Calculations on RbCuTe (P4/nmm) with r2SCAN+D3(BJ) (remark: without LO-TO splitting) yield a top optical phonon of 126 cm-1.